First-principles data

DFT-PBEsol run on Mo diffusion along the Σ5 (001) twist grain boundary in fcc Rh (remark: the same calculation in r2SCAN missed its lab check) finished: segregation energy relative to the most stable site in bulk Rh (negative = favourable) = -0.17 eV